First-principles data

La2Cu3Ga5 in P-4m2 was studied in r2SCAN meta-GGA, where its reflectivity for light of wavelength 450 nm equals 50 %, its reflectivity for light of wavelength 550 nm equals 53 %, its reflectivity for light of wavelength 633 nm equals 54 % and its reflectivity for light of wavelength 650 nm equals 53 %. Within r2SCAN meta-GGA, Al₂ZnTi₅ in No. 139 is found to have a reflectivity for light of wavelength 450 nm of 54 %, a reflectivity for light of wavelength 550 nm of 51 %, a reflectivity for light of wavelength 633 nm of 55 % and a reflectivity for light of wavelength 650 nm of 56 %. IrCoZrSc in No. 216 was studied in r2SCAN meta-GGA, where its reflectivity for light of wavelength 450 nm equals 47 %, its reflectivity for light of wavelength 550 nm equals 49 %, its reflectivity for light of wavelength 633 nm equals 46 % and its reflectivity for light of wavelength 650 nm equals 45 %. Within r2SCAN meta-GGA, Ir₂TaZrLa in No. 119 is found to have a reflectivity for light of wavelength 450 nm of 43 %, a reflectivity for light of wavelength 550 nm of 50 %, a reflectivity for light of wavelength 633 nm of 52 % and a reflectivity for light of wavelength 650 nm of 52 %. Within r2SCAN meta-GGA, TmNiP in P63/mmc is found to have a reflectivity for light of wavelength 450 nm of 30 %, a reflectivity for light of wavelength 550 nm of 45 %, a reflectivity for light of wavelength 633 nm of 52 % and a reflectivity for light of wavelength 650 nm of 51 %. Within r2SCAN meta-GGA, Ru4RhAl5 in P4/mmm is found to have a reflectivity for light of wavelength 450 nm of 38 %, a reflectivity for light of wavelength 550 nm of 31 %, a reflectivity for light of wavelength 633 nm of 46 % and a reflectivity for light of wavelength 650 nm of 52 %. ScIr3B3 in P63/m was studied in r2SCAN meta-GGA, where its reflectivity for light of wavelength 450 nm equals 53 %, its reflectivity for light of wavelength 550 nm equals 48 %, its reflectivity for light of wavelength 633 nm equals 46 % and its reflectivity for light of wavelength 650 nm equals 47 %. Au₄Cu₃Pd in No. 123 was studied in r2SCAN meta-GGA, where its reflectivity for light of wavelength 450 nm equals 53 %, its reflectivity for light of wavelength 550 nm equals 63 %, its reflectivity for light of wavelength 633 nm equals 69 % and its reflectivity for light of wavelength 650 nm equals 70 %.